First-principles data

CaZn5 in P6/mmm by r2SCAN+rVV10 -> shear modulus 50 GPa, Young's modulus 123 GPa
CuAu6Al2 in Fmmm by r2SCAN+rVV10 -> shear modulus 24 GPa, Young's modulus 68 GPa
UIrAl in P-62m, No. 189 by DFT (r2SCAN) -> shear modulus 57 GPa, Young's modulus 151 GPa
Nb5Se2 in I4/mmm, No. 139 by r2SCAN+rVV10 -> shear modulus 29 GPa, Young's modulus 78 GPa
Pt3Ge in C2/m, No. 12 by DFT (r2SCAN) -> shear modulus 51 GPa, Young's modulus 143 GPa
YNiPb in P63mc by DFT (r2SCAN) -> shear modulus 36 GPa, Young's modulus 95 GPa
Sc5SeS5 in C2/m by DFT (r2SCAN) -> shear modulus 58 GPa, Young's modulus 141 GPa
Mg3Cd2In6 in P-1, No. 2 by r2SCAN+rVV10 -> shear modulus 6 GPa, Young's modulus 18 GPa
GeAs2Te4 in R-3m, No. 166 by DFT (r2SCAN) -> shear modulus 17.9 GPa, Young's modulus 43.9 GPa
Ti47ReIn16 in Cm, No. 8 by DFT (r2SCAN) -> shear modulus 44 GPa, Young's modulus 116 GPa
LuNiO3 in Pnma by r2SCAN+rVV10 -> shear modulus 95 GPa, Young's modulus 249 GPa
Mg2HfSn(SO4)6 in R3, No. 146 by DFT (r2SCAN) -> shear modulus 31 GPa, Young's modulus 74 GPa
CaLaN4 in C2, No. 5 by r2SCAN+rVV10 -> shear modulus 38 GPa, Young's modulus 100 GPa
Tc5Co2 in R-3m, No. 166 by DFT (r2SCAN) -> shear modulus 95 GPa, Young's modulus 253 GPa
Hg8Cd7ReTe8S8 in P1, No. 1 by DFT (r2SCAN) -> shear modulus 13 GPa, Young's modulus 35 GPa
Nb3B4 in Immm by DFT (r2SCAN) -> shear modulus 214 GPa, Young's modulus 513 GPa
Ag2HgGeSe3S in Pmn21 by r2SCAN+rVV10 -> shear modulus 13 GPa, Young's modulus 35 GPa
ordered ZnTe0.875Se0.125 in P-42m, No. 111 by r2SCAN+rVV10 -> shear modulus 26 GPa, Young's modulus 66 GPa
SrIn in Cmcm, No. 63 by DFT (r2SCAN) -> shear modulus 19 GPa, Young's modulus 47 GPa
ZnAlAsSe in R3m, No. 160 by r2SCAN+rVV10 -> shear modulus 37 GPa, Young's modulus 95 GPa
Li24CaMn3Cl32 in I4/mmm, No. 139 by r2SCAN+U -> shear modulus 19 GPa, Young's modulus 48 GPa
ZrTa3C4 in R-3m by DFT (r2SCAN) -> shear modulus 221 GPa, Young's modulus 535 GPa
CdAlAsTe in R3m, No. 160 by DFT (r2SCAN) -> shear modulus 26 GPa, Young's modulus 66 GPa
PtVO4 in I41md by r2SCAN+U+rVV10 -> shear modulus 104 GPa, Young's modulus 277 GPa